Simulation summary

formula  space group  system  theory  remark  electron band mass [m_0]  expt.
CS2  Pnma  -  r2SCAN+rVV10  doubtful  1.62  -
carbon dioxide (CO₂)  No. 136  -  r2SCAN+D3(BJ)  -  0.70  -
Ag₂AlGaGeO₆  No. 5  -  DFT (r2SCAN)  -  0.45  -
anatase titanium dioxide  No. 141  [001], [100] shear strain component = +2.25%  mBEEF  -  0.66  unstrained TiO2 (anatase, I41/amd): electron mass 1 m_e (smallest effective mass, slightly oxygen-deficient)
BaHfO₆Pb₂  No. 99  -  revTPSS  -  0.22  -
In2Se5  Cc  -3% uniaxial strain along [100], other dimensions held  r2SCAN+D3(BJ)  -  0.33  -
F₄Nb₃O₈Ta  No. 25  -  DFT (r2SCAN)  doubtful  0.66  -
K2NiF4-type calcium orthogermanate  -  -  WC  -  0.42  -
FeLa₂LiO₆  No. 148  -3% equibiaxial strain in (112̄0), other strain components zero  DFT (r2SCAN)  not the ground state; doubtful  1.34  -
As₄GeS₈  No. 216  at p = 4.5 GPa  TASK  -  0.34  -
C20H17ClN2O4  P1  at 1.5 GPa  HSE06+D3(BJ)  -  5.35  -
Cu₂PbSeSnTe₃  No. 40  -  DFT (r2SCAN)  -  0.66  -
GaNbO4  C2/m  +1.5% uniaxial strain along [100]  DFT (r2SCAN)  -  1.85  -
GeO₅Sc₂  No. 15  [010] axis strained by +2%, remaining dimensions unchanged  DFT (r2SCAN)  -  0.91  -
B₃BaCa₃LiN₆  No. 166  -  DFT-PBEsol  -  0.40  -
AsGaS₄  No. 82  -  HISS+SOC  -  0.81  -
MgPbSSe  No. 160  -  DFT (LDA)  -  0.27  -
MgNa₂S₄Sn  No. 111  cell parameters taken from MgAg₂SnS₄  rSCAN  -  0.32  -
Cu₂Se₂TeZr  No. 44  -  DFT (r2SCAN)  doubtful  1.33  -
N₃PZn₂  No. 64  -  GLLB-SC  -  0.32  -
C₂₆H₂₆F₂N₂S₃  No. 2  -  rVV10  -  3.23  -
nitrogen (N)  No. 71  -  LAK  -  2.21  -
CaClI  No. 12  -  vdW-DF2  doubtful  0.94  -
C3NH5I  -  sheet, on the lattice of C3NH5Br  DFT-PBEsol  doubtful: two programs disagree under PBEsol  5.01  -